DFT results

formula & system & theory & remark & bulk stress σ_xx at the same strain (x along the 7.43 Å in-plane cell edge, tension positive) [GPa] & yy component of the bulk stress tensor at equal strain (x along the 7.43 Å cell vector, z along the film normal, positive for tension) [GPa] & abs(σ_xy) of the bulk at equal strain (x ∥ 7.43 Å cell edge, xy = film plane) [GPa] & surface stress along the 7.43 Å cell edge (tensile positive) [N/m] & surface stress σ_s perpendicular to the 7.43 Å cell vector (negative if compressive) [N/m] & magnitude of the surface shear stress along the 7.43 Å cell edge [N/m] \\
\hline
free-standing ZrO2 slab (parent phase: antipolar orthorhombic Pbca, orientation: (211), cation layers: 5) & indexed on a 10.1 × 5.3 × 5.1 Å cell, at +1.5% biaxial strain, bare & r2SCAN+rVV10 & not checked against measurements & 5.48 & 5.66 & 0.51 & 3.14 & 3.40 & 0.03 \\